Compound  Symmetry  System  Method  Remark  Result
monoclinic HfO2  P21/c  Pd_Hf, charge +1, spin 1/2, about C1 symmetry, nucleus: O with 3 Hf at 2.04 to 2.18 Å, 2.72 Å from the atom with the most spin  r2SCAN on HSE06 geometries  -  ¹⁷O NQCC 1.36 MHz; net spin within the atom's Voronoi cell 0.074 electrons
baddeleyite (ZrO2)  -  Y_Zr, charge 0, spin 1/2, about C1 symmetry, nucleus: O with 3 Zr at 2.06 to 2.18 Å, 2.68 Å from the atom with the most spin  PBEsol on HSE06 geometries  a lower, rearranged state exists; the sign means little, as η is near 1  ¹⁷O NQCC 1.09 MHz
theta-Al2O3  C2/m  Mg_Al-v_Al pair, charge -1, spin 3/2, on the Al site with 4 O at a mean 1.77 Å and the Al site with 6 O at a mean 1.93 Å, about Cs symmetry, nucleus: O with 3 Al at 1.89 to 1.91 Å and 1 O at 2.17 Å, 5.57 Å from the atom with the most spin  r2SCAN on HSE06 geometries  the ground state is unsure  ¹⁷O NQCC -7.70 MHz; net spin within the atom's Voronoi cell 0.515 electrons